First-principles data

At the DFT (r2SCAN) level, Ti2GeN (space group R-3m) (remark: without LO-TO splitting) shows an ω_max(Γ) of 598 cm⁻¹.
According to DFT (PBEsol), RuZn3 (space group Pmmm) (remark: without LO-TO splitting) has an ω_max(Γ) of 231 cm⁻¹.
According to PET-OMat-S (machine-learned potential), ZrMo2SiC4 (space group P3m1) (-1% biaxial strain in the (10-10) plane) (remark: without LO-TO splitting) has an ω_max(Γ) of 748 cm⁻¹.
At the DFT (r2SCAN) level, WMnFeAl (space group F-43m) (remark: without LO-TO splitting) shows an ω_max(Γ) of 364 cm⁻¹.
According to DFT (r2SCAN), Ga2PBi (space group I-42d) (remark: without LO-TO splitting) has an ω_max(Γ) of 345 cm⁻¹.
At the hybrid DFT (HSE06) level, HfAu5 (space group P-62m) (remark: without LO-TO splitting) shows an ω_max(Γ) of 136 cm⁻¹.
At the DFT (r2SCAN) level, PtPdCd (space group C2/m) (remark: without LO-TO splitting) shows an ω_max(Γ) of 190 cm⁻¹.
At the DFT (PBEsol) level, CuZn3Te4 (space group P-43m) (remark: without LO-TO splitting) shows an ω_max(Γ) of 188 cm⁻¹.
At the SevenNet-l3i5 (machine-learned potential) level, NaRb2TeF (space group P4/mmm) (remark: without LO-TO splitting) shows an ω_max(Γ) of 194 cm⁻¹.
At the DFT (r2SCAN) level, MoRuIrO6 (space group P3m1) (-0.5% biaxial strain in the (0001) plane) (remark: without LO-TO splitting) shows an ω_max(Γ) of 623 cm⁻¹.
According to DFT (PBEsol), PdCd (space group Pm-3m) (remark: without LO-TO splitting) has an ω_max(Γ) of 172 cm⁻¹.
According to DFT-LDA, L12 Pt3Ag (remark: without LO-TO splitting) has an ω_max(Γ) of 213 cm⁻¹.